Simulation summary

Co2 Cu1 Ta3 (#123) | MACE-MPA-0 (machine-learned potential) | V/N: 14.5 A^3/atom
As1 P1 Sr2 Zn1 (#36), (110) slab, 8.2 Å thick film | r²SCAN+D3(BJ)-ATM | calculated direct band gap: 1.433 eV
Ge4 S3 Sn3 Te4 (#8) | r²SCAN | formation enthalpy: -0.17 eV/atom
Cd1 Mg1 S1 Se1 (#6) | mBEEF | CBM effective mass: 0.23 m₀
Be1 S5 Zn4 (#119), point defect Cu_Zn (site 2 of 2), 1 of 20 replaced | r²SCAN+D3(BJ)-ATM (remark: doubtful: it includes the strain energy of another functional's geometry) | substitution energy E_sub: 1.96 eV
Mn1 O5 Se2 (#15), (001) slab, 7.6 Å thick film | HISS | highest spin moment of any atom: 4.470 Bohr magnetons
tetragonal germanium phosphide, (110) slab, 7.5 Å thick film | HSE06 (remark: doubtful: it includes the strain energy of another functional's geometry) | surface energy: 0.63 J/m2
Ca2 La1 O6 Ru1 (#148), point defect Re_Ru, 1 of 4 replaced | r²SCAN (remark: doubtful) | lattice constant a: 5.925 Å | length of lattice vector c: 13.91 Å | average distance from the dopant site to its 6 nearest neighbors: 1.941 Å | relative change in volume per atom: 0.215 %
Cu3 Mg2 Pd3 (#47) | r²SCAN+D3(BJ)-ATM | density of electronic states g(E) within roughly 0.4 eV on either side of the Fermi level: 0.234 states/eV per atom
Al2 Ti3 (#166), point defect Ta_Ti (next to 6 Al and 8 Ti), 1 of 21 replaced | SevenNet-l3i5 (machine-learned potential) | substitution energy E_sub: 0.10 eV
In2Ga2AsSb3 (Amm2), neutral As vacancy, 32-atom cell, from the pure elements | LDA (remark: doubtful: it includes the strain energy of another functional's geometry) | E_form: 2.50 eV
C1 Si3 (#63), (001) slab, 5.0 Å thick film | PBEsol | density of electronic states g(E) within roughly 0.2 eV on either side of the Fermi level: 0.358 states/eV per atom
Al2 Cu4 Sc1 Ti1 (#141), (110) slab, 10.7 Å thick film | HSE06 | density of electronic states g(E) within roughly 0.2 eV on either side of the Fermi level: 0.361 states/eV per atom
Ba1 Cu1 Sn1 (#187), point defect Ni_Cu, 1 of 8 replaced | r²SCAN | density of electronic states g(E) within roughly 0.4 eV on either side of the Fermi level: 0.734 states/eV per atom
Lu2 Sn1 Te1 (#122) | PBEsol | formation enthalpy: -0.33 eV/atom
AgAlTe2 (I-42d), Ga substituting for Al, 1 in 8 | B3LYP | calculated largest Eg near the Fermi energy: 1.997 eV | calculated occupied-unoccupied gap: 1.997 eV; vs observed: undoped AgAlTe2 (chalcopyrite, I-42d): band gap 2.35 eV
Ni1 Zn3 Zr4 (#123), point defect Cu_Zn (site 2 of 2), 1 of 12 replaced | r²SCAN+SOC | density of electronic states g(E) within roughly 0.4 eV on either side of the Fermi level: 0.768 states/eV per atom
Co1 Cu5 Ni2 (#160) | EAM (force field) | bulk modulus K: 139 GPa
As2 Ca1 Rh1 Ru1 (#119), (100) slab, 4.1 Å thick film | PBEsol | work function Φ: 4.57 eV
Co1 Ni4 Pt5 (#123) | TM (remark: doubtful: it includes the strain energy of another functional's geometry) | formation enthalpy: -0.10 eV/atom
Ag1 Se2 Y1 (#113), (100) slab, 6.6 Å thick film | r²SCAN+rVV10 | electron affinity χ: 3.96 eV
Al1 Ni1 Ti2 (#139) | LDA (remark: doubtful: it includes the strain energy of another functional's geometry) | formation enthalpy: -0.44 eV/atom
Cu1 Pt2, (001) surface slab, ~11 Å thick, outermost Pt replaced by Al | r²SCAN | density of electronic states g(E) within roughly 0.2 eV on either side of the Fermi level: 0.525 states/eV per atom
Ag4 Ba1 Mg2 Zn1 (#166) | PET-OMAD-S (machine-learned potential) | stiffness matrix element C44: 11.21 GPa | Poisson's ratio (Voigt–Reuss–Hill average): 0.377 | speed of sound (longitudinal, polycrystalline): 3.098 km/s | isotropic aggregate VS: 1.378 km/s | Debye temperature (elastic): 165.8 K